Simulation summary

Within r2SCAN+rVV10, spinel Y2CdSe4 is found to have a computed energy gap of 1.05 eV. Within r2SCAN, monoclinic potassium chromium oxide (K2Cr2O7) [C2/c, monoclinic] is found to have a G of 11 GPa and an elastic modulus (E) of 29 GPa.